Crystal & Space group & System & Theory & Remark & Result \\
\hline
InAlSb2 & P4/mmm & - & BEEF-vdW & doubtful & mean magnitude of the group velocity on the Fermi surface 8.073 10⁵ m/s \\
InAl$_{4}$P$_{3}$Se$_{3}$ & Pmm2, no. 25 & same cell size and shape as Al$_{4}$GaP$_{3}$Se$_{3}$ & RS-DDH & - & calculated minimum direct band gap 2.161 eV \\
Ta-Nb-Co-Ru compound Ta$_{4}$Nb$_{4}$CoRu & Cmmm, no. 65 & - & r2SCAN+rVV10 & - & net magnetization 0.11 Bohr magnetons per atom \\
Zn$_{3}$Se$_{2}$Te & Imm2, no. 44 & - & MS2 & - & calculated bandgap energy 1.34 eV \\
silver boride (Ag$_{3}$B) & P6$_{3}$22, no. 182 & same cell size and shape as Pd$_{3}$B & HSE06 & - & calculated bandgap energy 0.00 eV \\
Ba2GeO4 & I4/mmm & -1% uniaxial strain along [001] & rigid-ion Morse (force field) & - & volume 14.6 Å³/atom \\
palladium mercury oxide (Pd$_{3}$HgO$_{6}$) & Cmmm, no. 65 & - & HSE06 & - & calculated minimum direct band gap 1.222 eV \\
TiGeO$_{4}$ & I4$_{1}$/a, no. 88 & - & r2SCAN+D3(BJ)-ATM & - & mean high-frequency relative permittivity 5.906; isotropically averaged refractive index n(λ → ∞) 2.430; refractive index difference n$_{e}$ − n$_{o}$ -0.109 \\